Simulation summary

When B substituting for N (BN) (site 1 of 2) in YHf2N3 (C2/m, monoclinic) (1 of 15 replaced) is calculated with r²SCAN (remark: doubtful), the substitution energy is 2.50 eV.
When CdMo11Ir4 (I41/amd) (far pair) is calculated with r²SCAN (remark: doubtful), the defect–defect interaction energy (negative if attractive) is 0.810 eV.
We ran PET-OMat-S (machine-learned potential) on Sn substituting for Mg (12-fold site) in BaMg6Al2 (P4/mmm) (1 in 48) and found that its substitution energy is -0.61 eV.
We ran PBEsol on Ir substituting for Pt (IrPt) in Ra2ScPtO6 (Fm-3m, cubic) (1 of 4 replaced) (remark: doubtful: the cells may be in different spin or electronic states, so their differences needn't come from the stated change) and found that its D(E) averaged from about 0.4 eV below to about 0.4 eV above EF is 0.461 states/eV per atom.
We ran BEEF-vdW on the (100) surface plane of WCoPt2 (I4/mmm, tetragonal) (film 5.7 angstroms in thickness) (remark: doubtful) and found that its D(E) averaged from about 0.2 eV below to about 0.2 eV above EF is 1.025 states/eV per atom and its spin polarisation near the Fermi level is -27.75 %.
When the (010) surface plane of CdGa4Bi4S (R3m, rhombohedral) (film 4.4 angstroms in thickness) is calculated with r²SCAN, the valence band maximum below the vacuum level is 4.72 eV.
When Zn substituting for Ag (ZnAg) (next to 9 Ag and 3 Au) in AuAg5 (P-62m, hexagonal) (1 of 30 replaced) is calculated with SOGGA (remark: doubtful), the D(E) averaged from about 0.4 eV below to about 0.4 eV above EF is 0.298 states/eV per atom.
We ran PBEsol on K2C4N4IBr (C2/m) and found that its arithmetic mean of the Voigt and Reuss shear moduli is 3.32 GPa, its Hill-averaged Young's modulus is 9.01 GPa, its highest Gamma-point phonon wavenumber of the calculated cell is 2159 cm-1, its isotropic Poisson ratio (VRH) is 0.357, its speed of sound (longitudinal, polycrystalline) is 2.609 km s⁻¹ and its shear sound speed (polycrystalline) is 1.231 km s⁻¹.
We ran PBEsol on the (010) surface plane of SrMg5In6 (Cmmm, orthorhombic) (film 21.2 angstroms in thickness) (remark: doubtful) and found that its D(E) averaged from about 0.2 eV below to about 0.2 eV above EF is 0.521 states/eV per atom.
When the (10-10) surface plane of Y3Rh2PdIn3 (P-62m, hexagonal) (film 19.4 angstroms in thickness) is calculated with WC, the work function Φ is 2.94 eV.
When MgCu2SiS2Te2 (Fmm2, orthorhombic) is calculated with PBEsol, the volume is 22.2 Å^3/atom.
We ran r²SCAN on the (101) surface plane of tetragonal rutile SnO2 (film 13.3 angstroms in thickness) and found that its computed Eg is 1.30 eV. When SnO2 (P42/mnm) is measured, the band gap is 3.6 eV (n-type).
When SrBeAsH (P3m1) is calculated with HSE06, the computed width of the largest electronic gap close to EF is 2.172 eV and the computed ε(lowest unoccupied) − ε(highest occupied) is 2.172 eV.
We ran r²SCAN on Ti substituting for Hf (TiHf) in Hf3N (R-3c, rhombohedral) (1 of 24 replaced) and found that its cell parameter a is 5.551 Å, its cell parameter along the c axis is 15.50 Å, its mean dopant-site bond length (CN = 2) is 2.143 Å and its relative change in volume per atom is -0.790 %.
We ran GFN1-xTB (tight binding) on Nb3S2 (I4/mmm, tetragonal) (remark: doubtful: it relaxed to a cell whose proportions differ from the given one's by over 8%) and found that its volume is 16.5 Å^3/atom.
We ran PBEsol on In9GaSn2 (P4/mmm, tetragonal) and found that its D(E) averaged from about 0.4 eV below to about 0.4 eV above EF is 0.485 states/eV per atom.
When GdGa2 (P6/mmm, hexagonal) is calculated with r²SCAN, the net magnetization is 2.43 μB/atom.
We ran PBEsol+DMFT on C substituting for N (CN) in Ba3FeN3 (P63/m, hexagonal) (1 of 12 replaced) and found that its long-time d-shell moment in the paramagnet (maximum over sites) is 1.959 μ_B and its max. d-shell μ_inst is 2.385 μ_B.
When the (100) surface plane of Hf2CoSn (P21/m, monoclinic) (film 10.9 angstroms in thickness) is calculated with HSE06, the work function Φ is 4.33 eV.
When a neutral Ga antisite on the P site (GaP) (site 3 of 3) in Ga8P6AsSb (Amm2, orthorhombic) (calculated in a cell of 32 atoms) is calculated with HSE06, the computed ε(lowest unoccupied) − ε(highest occupied) is 0.000 eV.
When a neutral vanadium vacancy (Vac_V) in Mg2VO3 (Immm, orthorhombic) (48-atom cell, chemical potentials of the pure elements) is calculated with r2SCAN+rVV10, the E_f is 1.00 eV.
We ran HSE06 on S substituting for I (SI) in CsH2I (Pmmn, orthorhombic) (1 of 8 replaced) (remark: doubtful: it includes the strain energy of another functional's geometry) and found that its substitution energy is 2.57 eV.
When Li2ReBr6 (P-31m, trigonal) is calculated with r2SCAN+rVV10 (remark: not the ground state), the highest spin moment of any atom is 2.198 μ_B.
We ran MS0 on a 2D sheet of MnNb2S6 and found that its work function Φ is 5.91 eV.